Calculations on the band of the wag of H bonded to B and Ru (the lower in wavenumber of 2 such; one mode per cell) at the reacting site after the step BH3 → BH2* + H* on bare Ru(0001) surface (supercell cross-section 1.0 nm²) with PBEsol (remark: not checked against measurements; the product may have lower forms) yield an infrared intensity I⊥ (per cell, field perpendicular to the surface plane) of 0.0 km/mol.
Calculations on magnesium and hafnium co-doped AlN, hexagonal BN-like polymorph with planarity enforced, 16.7% and 16.7% of cation sites respectively (+3% biaxial strain relative to the wurtzite phase's (0001) plane, one Al32Mg8Hf8N48 SQS cell) with r²SCAN+rVV10 yield an effective coordination number of nitrogen of 4.2 and a mean interatomic distance from N to its bonded neighbors of 1.962 Å.
With DD-PBE0 on HSE06 geometries, we obtain for Mn on B's site in BN in F-43m (charge 0, spin 2, about D2d symmetry, nucleus: Mn with 4 N at 1.81 to 1.82 Å, part of the defect and with the most spin) (remark: transition-metal guests' couplings missed their lab check; the ground state is unsure; the orbital term is left out, and may be large) a ⁵⁵Mn Fermi contact parameter of -75.6 MHz and an A_aniso(⁵⁵Mn) (A∥ = A_iso + 2A_aniso) of 10.7 MHz.
Calculations on AlAs (F-43m) with Si on 1.56% of the Al sites (3.4×10²⁰ cm⁻³) (periodic array of neutral dopants, at the undoped r2SCAN lattice, no spin-orbit coupling) with TASK on r²SCAN geometries (remark: not checked against measurements) yield a Fermi level relative to the conduction band minimum of 0.206 eV.
Calculations on the aqueous equilibrium [TiO(C6H4O2)(OH)2]²⁻ + C6H6O2 ⇌ [Ti(C6H4O2)2(OH)2]²⁻ + H2O (ligand, in any protonation state: catecholate) with r²SCAN-D4/SMD//B3LYP-D4 with 12 explicit outer waters (remark: not checked against measurements, and ωB97M-V/SMD's mean absolute error on binding constants is 2.5 log units) yield a logarithmic equilibrium constant log K at 25 °C of 11.5.
Calculations on Al(N(CH3)2)2Cp adsorbed on Al-terminated D023-ZrAl3(110) with RPBE//rev-vdW-DF2 (remark: the same calculation in rev-vdW-DF2 missed its lab check on binding energies) yield a harmonic Gibbs free energy of adsorption at 10 Pa and 200 °C of 0.60 eV, a harmonic Gibbs free energy of adsorption at 10 Pa and 300 °C of 0.94 eV and a harmonic Gibbs free energy of adsorption at 10 Pa and 400 °C of 1.28 eV.
With HISS, we obtain for F on O's site in amorphous In-Zn oxide (In:Zn = 1:2) (at an O site originally bonded to Zn at 1.93 Å, Zn at 2.07 Å, Zn at 2.07 Å, Zn at 2.15 Å, Zn at 2.16 Å, Fermi level at the conduction band minimum, against ½F2 and ½O2) (remark: a learned potential made the glass; not checked against measurements; one site in one model) a ΔEf (charge +1) of -1.08 eV.
With DD-PBE0 on HSE06 geometries, we obtain for the Mg_{Zr}-Cl_{O} associate in baddeleyite (zirconium(IV) oxide) (charge 0, spin 1/2, on the O site with 3 Zr at a mean 2.09 Å, about C1 symmetry, nucleus: O with 3 Zr at 2.05 to 2.13 Å, 2.69 Å from the atom with the most spin) (remark: this charge is never the stable one) a ¹⁷O isotropic hyperfine coupling constant of -5.83 MHz, a ¹⁷O dipolar hyperfine coupling T (A∥ = a_iso + 2T) of -5.77 MHz, an oxygen-17 quadrupole coupling constant (QCC) of -0.94 MHz and a site spin magnetisation (Voronoi-cell integration) of 0.032 electrons.
With LAK on r²SCAN geometries, we obtain for an O atom (bonded to 3 Ga and 1 Zn; to 2 Ga and 2 Zn without the defect; 2.42 Å from the defect) at an O vacancy holding one H (charge +1; as H on metal; the missing O was bonded to 3 Ga; nearest metals Ga at 1.8 Å, Ga at 1.9 Å, Ga at 2.8 Å, Ga at 3.5 Å and Ga at 3.7 Å) in a-GaZnO (Ga:Zn = 2:1) (remark: such values missed their lab check; a learned potential made the glass; includes a lasting rearrangement of the glass) a ¹⁷O C_Q of -1.74 MHz.
With r²SCAN+rVV10//rev-vdW-DF2, we obtain for SiH3N(CH3)2* → N(CH3)2* + SiH3* on tetragonal WSi2(112) (Si-terminated) with 14.5 F/nm² preadsorbed (cell cross-section 1.24 nm^2) (remark: the same calculation in rev-vdW-DF2 missed its lab check on clean surfaces' barriers; the layer has a lower arrangement that the search missed; the barrier may be too high, as the path starts above the reactants' lowest state; the surface itself rearranges; the layer rearranges into a higher form than its reference, and a lower one may exist; may include a further rebuilding of the surface) a TS energy vs. gas-phase reactant of 1.63 eV and a TS energy shift, covered minus clean surface, gas-referenced of 2.35 eV.
With LDA, we obtain for rutile TiO2 with 1 La for Ti and 1 P for Ti in 16 formula units (lowest arrangement found, stress-free, space group P1, the ideal rutile cell's axes a ≤ b) (remark: not checked against measurements; the rutile cell is partly reconstructed; the rutile cell can't hold a distortion that may lower it; undoped rutile TiO2 comes out much too soft; includes local shifts around the defects) a mean Ti polar displacement ⟨ua⟩ of 0.046 Å, an average polar shift of Ti in the b direction of 0.063 Å and a site-averaged Ti polar displacement δc of 0.073 Å.
With HSE06, we obtain for Zn_{Y} in cubic yttrium sesquioxide in Ia-3 (charge +2, spin 3/2, on the Y site with 6 O at a mean 2.28 Å, about C3 symmetry, nucleus: O with 4 Y at 2.24 to 2.35 Å, 2.73 Å from the atom with the most spin, mean of 3 alike) (remark: a lower, rearranged state exists; the ground state is unsure) a ¹⁷O isotropic hyperfine coupling constant of -3.62 MHz, a ¹⁷O dipolar hyperfine coupling T (A∥ = a_iso + 2T) of -4.52 MHz, an oxygen-17 quadrupole coupling constant (QCC) of -1.76 MHz, an EFG asymmetry parameter η of 0.19, a site spin magnetisation (Voronoi-cell integration) of 0.079 electrons and a net s-electron spin within the atom's projector augmented-wave sphere of 0.002 electrons.
Calculations on a polar tetragonal (P4mm) PbZr0.5Ti0.5O3(001) slab between the (001) faces of two short-circuited chromium electrodes (17 cation planes thick, ending in PbO, ordered alloy, bcc Cr strained to fit the film, abrupt single-domain model) with PBEsol on r²SCAN+rVV10 geometries (remark: not checked against measurements; sensitive to spin; a band edge is near the Fermi level in r2SCAN+rVV10, so carriers may spill into the film) yield an internal electric field along the film normal (positive along the polarization) of 0.3 MV/cm.
With PBE0-D3(BJ)/SMD//B3LYP-D4 with no outer waters, we obtain for the aqueous conversion of [ZnI2(H2O)2] (tetrahedral, singlet) to [ZnI2(H2O)3] (trigonal bipyramidal, singlet) (balancing H2O in the liquid state) (remark: not checked against measurements) a ΔG° at 25 °C of 10.3 kJ mol⁻¹.
With HSE06 ΔSCF on r²SCAN+rVV10 geometries, we obtain for a Zn atom (bonded to 2 C, and to Hf of the surface) of intact adsorbed ZnEt2 on amorphous HfO2 surface with F at an areal density of 6.7 atoms/nm² (adsorption density 0.84 nm⁻²) (remark: its lab check passed, but had no case like this; one small patch, and a learned potential made the glass; the surface is metastable, as it has a lower form; its calibration, in a metal, may not carry over; a bond of the surface opens) a Zn 2p3/2 binding energy (referenced to the vacuum level of the adsorbate-free surface, calibrated to one measured line) of 1027.72 eV.
With HSE06 on r²SCAN geometries, we obtain for interstitial O atom at an edge-type threading dislocation (a-type) in gallium mononitride (GaN) in P63mc (Burgers vector 1/3⟨11-20⟩, line along [0001], glide plane (1-100), core structure: 8 ring, one defect per 10.4 Å of line) (remark: not checked against measurements) an equilibrium charge state q at the dislocation core for EF = E_VBM + Eg/2 of 0.00 e, a thermodynamically stable defect charge state in bulk, midgap Fermi level of 0.00 e, a Fermi level above the bulk VBM at which the defect at the core changes between charge states +2 and 0 of 1.05 eV, a bulk defect level (+2/0) above Ev of 1.50 eV and a bulk defect level (0/-2) above Ev of 2.81 eV.
Calculations on carbon diffusion along the CSL heterointerface of Cu(111) and N-terminated TaN(0001) in the WC structure (periodic interface cell with 4:3 surface cells, 30° between the lattices, TaN strain -0.6% × -0.6%) with RPBE (remark: the same calculation in r2SCAN missed its lab check; an idealized interface) yield a Q along [-101] (formation + migration) of 1.16 eV, a Q along [1-21] (formation + migration) of 1.16 eV, an activation energy difference relative to bulk diffusion, along the easiest direction of 0.10 eV and an activation energy of the triple product sδD_gb minus that of bulk diffusion (easiest direction) of -0.21 eV.
With r²SCAN+rVV10, we obtain for a-TiO2(001) (a = anatase), initially bare, with 5.5 O per nm² each replaced by 2 Br (1.28 nm^2 surface supercell) (remark: a rebuilt layer, which a real surface needn't reach; the starting surface has a lower form) a mean Bader charge per added bromine atom bonded to 1 Ti of -0.48 e and an average Br–Ti bond length of added Br bonded to 1 Ti of 2.344 Å.
Calculations on the first transition state (TS1) in the aqueous reaction of F⁻ with Ga(OH)F(H2O)-NHGa(OH)2(H2O) (GaN model cluster, Ga-N scission) (3 further explicit waters, etchant at 1 mol/L, a path on which the metal first binds the new group; at this point: Ga-F forms) with B3LYP-D4/C-PCM yield a gallium–nitrogen separation along the bond to the leaving group of 1.972 Å, an imaginary frequency magnitude of 88 cm-1, an incipient Ga–F bond length of 2.617 Å and an entering group–reaction centre–leaving group angle of 78 degrees.
Calculations on the transition state of the gas-phase reaction RuCp2 + Si(OCH3)(OSiH3)3 → Ru(CH3O)Cp + Si(OSiH3)3(cyclo[CHCHCHCHCH]) (singlet path, step 1 of 2; second reactant: a molecular model of a methoxy group; surface modeled: silica) with ωB97X-D3(BJ) (remark: another of the model's groups binds in the highest saddle, which may lie too low) yield an imaginary frequency magnitude of 88 cm-1 and a q_Hirshfeld (first reactant fragment) of 0.26 e.
Calculations on hydrogen interstitial defect in amorphous Al-Sn-Zn oxide of metal composition Al:Sn:Zn = 1:2:4 (charge -1 (hydroxyl), O–Zn bond lengths 1.99 and 2.08 Å, H to next O 2.1 Å) with r²SCAN (remark: a learned potential made the glass; this method's wavenumbers just missed their lab check) yield an O-H stretching frequency in the harmonic approximation of 3727 cm-1, an O–H bond length of 0.964 Å and a net Bader charge of H of 0.56 e.
Calculations on an O atom (neighbours Zn at 1.88 Å (which has 4 O), In at 2.09 Å (5 O), In at 2.09 Å (6 O)) in amorphous InGaZnO4 (cooled at 3 K/ps) (defect-free, quenched sample 8, 1 eV broadening, energy scale calibrated to ZnO's measured peak) with LAK with a full core hole on r²SCAN geometries (remark: such values missed their lab check; a learned potential made the glass) yield an E_onset (O K-edge, σ = 0.25 Mb) of 531.32 eV, an O K-edge XAS centroid (528–548 eV) of 538.16 eV, an O K-edge XAS peak position (1st of 3 peaks) of 532.5 eV, a photon energy of O K-edge absorption peak 2 of 3 of 537.9 eV and an energy of the 3rd of 3 absorption maxima at the oxygen K edge of 540.1 eV.
With r²SCAN+rVV10, we obtain for the etch step *OH + *OH → *O + H2O(g) (H2O forming from OH and a neighbouring OH; once the site has reacted with 2 HF) on bare (110) facet of RuO2 (1.18 nm^2 surface supercell) (remark: r2SCAN+rVV10's magnetism here may be an artefact) an atomic charge of the reacting H atom at the transition state from Bader analysis of 0.62 e.
Calculations on an O atom (neighbours In at 2.02 Å (which has 6 O), In at 2.07 Å (5 O), In at 2.14 Å (6 O)) in a-InGaO (In:Ga = 2:1) (no defects, quench #2, broadening = 1 eV, energy calibrated to expt. ZnO peak) with r²SCAN with half a core hole (remark: not checked against measurements; a learned potential made the glass) yield an oxygen K-edge photoabsorption cross section at peak 1 of 3 of 1.33 Mb, a σ_peak (O K-edge, 2nd of 3 peaks) of 0.79 Mb and an O K-edge XANES peak cross-section (peak 3 of 3) of 0.77 Mb.
Calculations on one impact of a neutral 25 eV Ar atom on Si(111), with one H on each top Si atom, after 5.2 exchanges per nm² of H for F (incident along the normal, aimed at a point 0.1 Å from the highest Si atom, on a line that passes 0.10 Å from H 1.5 Å above the top and 0.10 Å from Si at the top, slab at 0 K, depths below the host's highest atom, negative above it) with r²SCAN molecular dynamics (remark: one trajectory, not a mean) yield a projectile dNN (t = 1.2 fs) of 2.95 Å, a projectile dNN (t = 7.1 fs) of 2.31 Å, a projectile dNN (t = 13 fs) of 1.74 Å, a projectile dNN (t = 19 fs) of 1.34 Å, a projectile dNN (t = 22.2 fs) of 1.26 Å and a projectile dNN (t = 26.6 fs) of 2.02 Å.
With r²SCAN, we obtain for an O atom (bonded to 3 Ga; 3.43 Å from the defect) at an O vacancy holding one H (charge +1; as H on metal; the missing O was bonded to 2 Ga and 1 Zn; nearest metals Ga at 1.7 Å, Ga at 2.2 Å, Zn at 2.7 Å, Ga at 2.9 Å and Ga at 3.5 Å) in amorphous In-Ga-Zn-O (In:Ga:Zn = 1:4:1) (remark: not checked against measurements; a learned potential made the glass; without the cell's charged background, about 0.2 eV higher per unit of positive charge; with the core hole its sign may differ) an initial-state oxygen 1s core-electron binding energy minus its mean value in the film without defects of -0.16 eV and an initial-state O 1s core-level binding energy shift relative to the same atom in the defect-free structure of 0.11 eV.
Calculations on the reaction RhCl(PF3)2* → RhCl(PF3)* + PF3* on Rh(211) precovered with 7.3 CO per nm² (1.78 nm² cell) with harmonic transition-state theory on r²SCAN+rVV10//rev-vdW-DF2 (remark: the same calculation in rev-vdW-DF2 missed its lab check on clean surfaces' barriers; it may split as it lands; the slab's lower magnetic state isn't used; may be too fast, as any rise to the separated fragments isn't counted) yield a log10 of the forward rate constant in s⁻¹ at 200 °C of 11.6, a log10 of the forward rate constant in s⁻¹ at 300 °C of 11.7 and a log10 of the forward rate constant in s⁻¹ at 400 °C of 11.8.
Calculations on K_{i} in orthorhombic strontium bismuth tantalum oxide in Cmc21 with HSE06 + a hydrogenic model with r²SCAN's band mass (remark: a lower state may be missing; the host's gap is unsure; this method missed its lab check) yield a transition level ε(0/+1) measured from the VBM of 3.76 eV and a transition level ε(0/+1) measured down from the CBM of 0.00 eV.
Calculations on the gas-phase dissociative electron attachment e⁻ + La(OH)(OEt)2 → La(OH)(OEt)⁻ + OEt with r²SCAN-D4//ωB97X-D3(BJ) (remark: not checked against measurements; a structure keeps a stray imaginary mode) yield a thermodynamic threshold (T = 0 K) of 3.95 eV.
Calculations on a parallel bilayer of MgCl2 on PtSe2 in AbC BcA stacking (sites lettered from the bottom, anions in capitals, strained to a common lattice) with rev-vdW-DF2 (remark: not checked against measurements) yield a valence band edge Ev relative to the vacuum above the top surface of -5.645 eV and a CBM energy referenced to the top-surface vacuum level of -4.364 eV.
With PBEsol, we obtain for (La, Ga) co-substituted perovskite BaTiO3 (1 La on Ba sites and 1 Ga on Ti sites per 8 formula units) (one special quasirandom structure, stress-free geometry, space group R3m, pseudocubic a ≤ b ≤ c, mechanically clamped single domain at 0 K) (remark: the same calculation in r2SCAN+rVV10 missed its lab check; seems to include a switch that may be irreversible; the cell is polar, so this may be a frozen ferroelectric's response) a large-signal εr (E ∥ c, ±1 MV/cm) of 230, an induced dipole moment per unit volume at 1 MV/cm along +c or −c, whichever is dielectrically stiffer of 5.74 μC/cm2, a volumetric energy density stored at a c-axis bias of 1 MV/cm of the stiffer polarity of 2.67 J/cm³, an induced dipole moment per unit volume at 1 MV/cm along +c or −c, whichever is dielectrically softer of 34.89 μC/cm2 and a Wst at 1 MV/cm (field along the softer of ±c) of 6.91 J/cm³.
Calculations on the reaction IrH(PF3)4* → Ir(PF3)4* + H* on Ir(111) precovered with 5.0 O per nm² (1.61 nm² cell) with r²SCAN+rVV10//rev-vdW-DF2 (remark: the same calculation in rev-vdW-DF2 missed its lab check on clean surfaces' barriers; a pose with a barely broken bond is lower; an adsorbed state may be short-lived; the saddle is mainly another motion than the bond's breaking) yield an Ea,rev (from separately adsorbed products) of 0.81 eV.